First-principles data

crystal & space group & system & method & remark & result \\
\hline
interstitial H near the interface of SiO2 with GaN of either polarity & - & 5.0 Å inside GaN from interface 1, where its (0001) Ga face meets SiO2, bonds to 1 N in charge state +1 and to 3 Ga in charge state -1 & HSE06 & one site in one model; a metastable level; this method missed its lab check & transition level above valence band of GaN (0/-1) 1.91 eV; transition level below conduction band of GaN (0/-1) 1.30 eV; transition level above valence band of amorphous SiO2 (0/-1) 2.93 eV; transition level below conduction band of amorphous SiO2 (0/-1) 4.54 eV \\
Si–N bond cleavage by aqueous HF2⁻ in the silicon nitride cluster model Si(NHSiH3)2(NH2)-NHSiH3 & - & 3 additional explicit water molecules, 1 M etchant, associative mechanism & PBE0-D3(BJ)/SMD//B3LYP-D4 & this method missed its lab check & Gibbs energy of the reactant complex relative to the separated reactants (25 °C) 14.8 kJ/mol; Gibbs energy of the first transition state relative to the separated reactants (Si-F forms, 25 °C) 39.4 kJ/mol; Gibbs energy of the first intermediate relative to the separated reactants (adduct, 25 °C) -23.0 kJ/mol; Gibbs energy of the second transition state relative to the separated reactants (2 H transfers, 25 °C) 44.9 kJ/mol; Gibbs energy of the second intermediate relative to the separated reactants (adduct, 25 °C) 45.6 kJ/mol; Gibbs energy of the third intermediate relative to the separated reactants (adduct, 25 °C) 15.8 kJ/mol \\
I2 stacking fault on (0001) in a random wurtzite Ga0.833Al0.167N alloy & - & without solute segregation & HSE06 on r2SCAN geometries & the same calculation in r2SCAN missed its lab check & fault energy 81.4 mJ/m² \\
AlRu & Pm-3m & free-standing wire, 0.82 nm across and running along [100],, periodic Al6Ru6 cell of 12 atoms, current parallel to the wire, at 300 K & r2SCAN & not checked against measurements; magnetic here, unlike the bulk, perhaps spuriously; functionals differ widely on its moments & ballistic conductance 5.51 G₀; ballistic conductance per cross-sectional area 0.800 ×10¹⁵ S/m²; ratio to the bulk's ballistic conductance per area 0.632; ratio to the bulk's conductivity (at the same constant relaxation time) 0.609; share of the ballistic conductance in the majority spin channel 55 % \\
clean ruthenium (0001) surface & - & reaction [C2H2N3]H* + HfCp(NMe2)3 → [C2H2N3]Hf(C5H5)(NMe2)2* + HNMe2 (HfCp(NMe2)3 = (cyclopentadienyl)tris(dimethylamido)hafnium) at a full inhibitor layer of 1,2,4-triazole (bound by triazole → C2H3N3*; 3.8 per nm²), 10 Pa gas pressure, 1.57 nm² cell & transition-state theory on rev-vdW-DF2//r2SCAN+rVV10 & not checked against measurements; with estimated vibrations & log10 of the net rate per site in s⁻¹, ignoring competing reactions (150 °C) -16.6; log10 of the net rate per site in s⁻¹, ignoring competing reactions (250 °C) -14.8; log10 of the net rate per site in s⁻¹, ignoring competing reactions (350 °C) -13.5 \\
a-In–Ga–Zn–O with cation ratio In:Ga:Zn = 3:1:1 & - & In atom (neighbours O at 2.12, 2.13, 2.19, 2.22 and 2.26 Å; nearest metal Ga at 2.98 Å; 2.14 Å from the defect) at an O vacancy (charge +1; the missing O was bonded to 3 In; nearest metals In at 2.1 Å, In at 2.1 Å, In at 2.1 Å, Ga at 3.5 Å and In at 3.8 Å) & HSE06 on r2SCAN geometries & a learned potential made the glass; this form is never the stable one in HSE06 & net s spin on the atom (in its PAW sphere) 0.028 electrons; net p spin on the atom (in its PAW sphere) 0.023 electrons; net d spin on the atom (in its PAW sphere) 0.006 electrons \\
fluorinated anatase TiO2 (101) slab with 10.3 F atoms per square nanometre & - & reaction Ti* + 4 F* + 3 Hhfac(g) → Ti vacancy + TiF(hfac)3(g) + 3 HF(g) at a top Ti atom (originally bonded to 4 O and 2 F), 1.16 nm² surface cell & rev-vdW-DF2//r2SCAN+rVV10 & r2SCAN+rVV10 missed its lab check on which materials etch; the last uptake includes an O atom's return to its site & overall reaction energy per atom removed 3.53 eV \\
gas-phase reaction BCl2(SMe) → BCl2 + SMe & - & - & PBE0-D3(BJ) & not checked against measurements & bond dissociation enthalpy at 298 K 422.9 kJ/mol; reaction entropy at 298 K and 1 bar 168 J/(mol K) \\
an antiparallel bilayer of SnS2 in AbC CbA stacking & - & at +2% biaxial strain, sites lettered from the bottom, anions in capitals & HSE06-D3(BJ) on r2SCAN+rVV10 geometries & not checked against measurements; sensitive to the layer spacing, which this method didn't relax & energy relative to AbC AcB stacking 120.43 meV per unit cell \\
clean molybdenum (110) surface & - & reaction MoO2Cl2 → MoO2Cl2* (between the inhibitors) at a full inhibitor layer of ethanethiol (bound by EtSH → C2H5S* + ½ H2; 5.9 per nm²), less one molecule per cell,, 10 Pa gas pressure, 1.54 nm² cell & transition-state theory on optB88-vdW//r2SCAN+rVV10 & not checked against measurements; from a constrained structure, not a true saddle; the adsorbed precursor is ionized, so this holds only at about one per cell; the top may be a constrained point on the way into the layer; with estimated vibrations & log10 of the net rate per site in s⁻¹, ignoring competing reactions (250 °C) 4.2; log10 of the net rate per site in s⁻¹, ignoring competing reactions (400 °C) 4.2; log10 of the net rate per site in s⁻¹, ignoring competing reactions (550 °C) 4.1 \\
unsupported (111) nanosheet comprising 5 cationic layers of orthorhombic Pca21-HfO2 & - & bulk P along [001], HF surface density of 4 per 45 Å² on each of the two faces & r2SCAN+rVV10 & not checked against measurements & mean bond length in cation layer 1 (counted from the polarization's positive face) 2.113 Å; mean bond length in cation layer 2 (counted from the polarization's positive face) 2.125 Å; mean bond length in cation layer 3 (counted from the polarization's positive face) 2.123 Å; mean bond length in cation layer 4 (counted from the polarization's positive face) 2.123 Å; mean bond length in cation layer 5 (counted from the polarization's positive face) 2.101 Å \\
diffusion of subsurface O toward the Cu(111) surface & - & subsurface (up to 2.15 Å deep) → surface, most stable site of each, for the weakest-bound O at 5.9 atoms/nm² (3/cell), others still adsorbed & rev-vdW-DF2 & not checked against measurements; a host atom moved far off its site; only for the fall into a nearer minimum, so the whole way out may be far slower; rough, as the saddle is mainly a motion of other atoms; the saddle leads to a state with another adatom moved & rate prefactor (300 °C) 5.2e+12 s⁻¹ \\
3R-MoS2 & R3m & As at an interstitial site (As_i), chemical potentials referenced to the elemental phases & HSE06 & a lower state may be missing; not checked against measurements & formation energy with Fermi level in mid gap 4.26 eV; most stable charge with Fermi level in mid gap -1 e; formation energy with Fermi level at valence band top (charge +3) 3.34 eV; formation energy with Fermi level at valence band top (charge +2) 3.56 eV; formation energy with Fermi level at valence band top (charge +1) 3.90 eV; formation energy with Fermi level at valence band top (charge -1) 4.93 eV \\
gaseous CBr3⁻ & - & singlet, anion of: tribromomethyl radical & ωB97X-D3(BJ) & - & Hirshfeld charge on the C atom -0.24 e; Hirshfeld charge on each Br atom -0.25 e \\
dissociation of adsorbed Ni(CH2CHCH2)(CH2CCH2) into adsorbed Ni(CH2CHCH2) and CH2CCH2 on the Si-terminated NiSi2(111) surface & - & - & RPBE//rev-vdW-DF2 & this method puts whole depositions too far uphill & reaction energy (each species adsorbed separately) -0.60 eV \\
a-In–Ga–Zn–O with cation ratio In:Ga:Zn = 10:1:1 & - & O atom (bonded to 2 In and 1 Ga; 3.70 Å from the defect) at an O vacancy (charge 0; the missing O was bonded to 3 In; nearest metals In at 1.9 Å, In at 2.0 Å, In at 2.3 Å, In at 3.5 Å and In at 3.8 Å) & r2SCAN & not checked against measurements; a learned potential made the glass; it may ionize in a larger cell; with the core hole its sign may differ & initial-state O 1s binding-energy shift (relative to its element's mean in the defect-free film) 0.13 eV; initial-state O 1s binding-energy shift (relative to the same atom without the defect) -0.04 eV \\
c-In2O3 & - & vanadium substituting for In, at the In site with 6 O neighbors (average distance 2.19 Å), spin moment 0 μB in the +2 charge state and 1 μB in the +1 charge state & DD-r2SCAN & such barriers missed their lab check, and real ones can be far lower & classical capture barrier from the configuration-coordinate curves (electron capture at charge +2) 0.04 eV; Marcus capture barrier (electron capture at charge +2) 0.07 eV \\
tetragonal BaO3Ti & - & P at an interstitial site (P_i) & r2SCAN & the perfect host is probably unstable at 0 K & Bader charge of the P atom (defect charge +5) 3.80 e; Bader charge of the P atom (defect charge +3) 2.72 e; Bader charge of the P atom (defect charge -1) 0.05 e \\
activated complex in the gas-phase protolytic reaction between Co(CH2CHCH2)(CO)3 and HCl that yields CoCl(CO)3 and CH3CHCH2 & - & reaction path with spin multiplicity 1 & ωB97X-D3(BJ) & - & H-C distance (forming bond) 1.47 Å; H-C Mayer bond order (forming bond) 0.37 \\
F on O's site in amorphous Ga-Zn oxide (Ga:Zn = 2:1) & - & at an O site originally bonded to Ga at 1.81 Å, Ga at 1.88 Å, Zn at 1.99 Å & DD-PBE0 & a learned potential made the glass; not checked against measurements; one site in one model & reaction energy of filling the O vacancy (negative if favourable) (from ½F2, charge 0 when empty and +1 when filled, Fermi level at the conduction band minimum) -3.11 eV; reaction energy of filling the O vacancy (negative if favourable) (from ½F2, charge +2 when empty and +1 when filled, Fermi level at the conduction band minimum) -4.36 eV \\
O vacancy near the o-Hf0.5Zr0.5O2(100)/a-SiO2 interface & - & in orthorhombic Hf0.5Zr0.5O2, 1.8 Å from interface 1, at a mixed 2Hf/1Zr coordinated site & HSE06 & one site in one model; the defect moves or rebonds away from this site; this method missed its lab check; includes rebonding & mass-weighted displacement ΔQ between the charge states (+2/0) 17.0 amu^½ Å \\
gas-phase dissociative electron attachment e⁻ + Hf(NH2)(NMe2)2 → Hf(NMe2)2 + NH2⁻ & - & - & PBE0-D3(BJ)//ωB97X-D3(BJ) & not checked against measurements & thermochemical threshold energy at 0 K 3.79 eV \\
bare monoclinic ZrO2(-111) & - & F atom (bonded to Zr of the surface) of reacted XeF2 (split into Xe (on Zr) and 2 × F (on Zr)), coverage 0.75 per nm² & r2SCAN ΔSCF on r2SCAN+rVV10 geometries & its lab check passed, but had no case like this; other products may be lower & core-level F 1s binding energy (from the vacuum level of the adsorbate-free surface, calibrated to one measured line) 688.67 eV \\
gaseous Mo(NtBu) & - & name: (tert-butylimido)molybdenum & binary-encounter-Bethe (BEB) theory on Hartree-Fock orbitals with an ωB97M-V threshold & not checked against measurements; Hartree-Fock's electronic state may differ from DFT's; a ground state's spin is unsure & total electron-impact ionization cross section at 8 eV 0.965 Å²; total electron-impact ionization cross section at 10 eV 1.92 Å²; total electron-impact ionization cross section at 12 eV 2.79 Å²; total electron-impact ionization cross section at 15 eV 4.38 Å²; total electron-impact ionization cross section at 20 eV 7.85 Å²; total electron-impact ionization cross section at 30 eV 12.7 Å² \\
aqueous-phase silicon–oxygen bond cleavage by OH⁻ in hydrogen silsesquioxane modeled as the SiH2(OSiH3)–OSiH3 cluster & - & 3 additional explicit water molecules, 1 M etchant, associative mechanism & B3LYP-D4/C-PCM & this method missed its lab check & Gibbs energy rise at 25 °C (between the two points that set ωB97M-V's barrier) 47.7 kJ/mol \\
beta-N4Si3 & - & Ti–P defect pair (TiSi–PSi), defect charge 0, C1 point symmetry & PBEsol at r2SCAN's lattice & - & bond length P-N (the shortest at the defect) 1.591 Å \\
a-In–Ga–Zn–O with cation ratio In:Ga:Zn = 2:1:1 & - & O atom (bonded to 3 In and 1 Ga; 3.43 Å from the defect) at interstitial H (charge +1; as a hydroxyl; nearest metals In at 2.5 Å, Ga at 2.7 Å, In at 2.7 Å, In at 2.8 Å and In at 3.1 Å) & r2SCAN & not checked against measurements; a learned potential made the glass; without the cell's charged background, about 0.2 eV higher per unit of positive charge; with the core hole its sign may differ & initial-state O 1s binding-energy shift (relative to its element's mean in the defect-free film) 0.00 eV; initial-state O 1s binding-energy shift (relative to the same atom without the defect) 0.04 eV \\
the reaction Ti(N(CH3)2)2CpN* → Ti(N(CH3)2)2(Cp)* + N* on N/Ti-terminated TiN(100) & - & - & rev-vdW-DF2 & this method missed its lab check; a much lower path may exist; DFT didn't follow the whole path & activation barrier from the adsorbed reactant 2.31 eV \\
gas-phase ion-pair formation e⁻ + Sn(vinyl)2 → Sn(vinyl)⁺ + C2H3⁻ + e⁻ & - & - & CCSD(T)//ωB97X-D3(BJ) & not checked against measurements & thermochemical threshold energy at 0 K 8.89 eV \\
Ti2AlN & P63/mmc & interstitial H, another low site, H next to 3 Al and 2 Ti, 1.72 Å from the nearest ideal Al site & RPBE on rescaled r2SCAN geometries & not checked against measurements & relative energy (above r2SCAN's most stable site, which has H next to 1 Al and 3 Ti; without zero-point energy) 0.13 eV \\
vacancy-compensated ZrO2:Y (space group P42/nmc, 12.5 at.% Y on a cation basis, 3.12% of O sites empty, dopants successively filling neighboring cation planes ⊥ b of the polar phase) & - & σ = 0, Zr28Y4O62 supercell & r2SCAN+rVV10 & - & shortest edge of the pseudocubic cell 5.130 Å; middle edge of the pseudocubic cell 5.133 Å; longest edge of the pseudocubic cell 5.161 Å \\
cyclo[C(C)CHCHCHCH] surface species on iridium (211) & - & - & rev-vdW-DF2 & this method missed its lab check & formation energy (against CH4(g) and H2(g)) 4.96 eV \\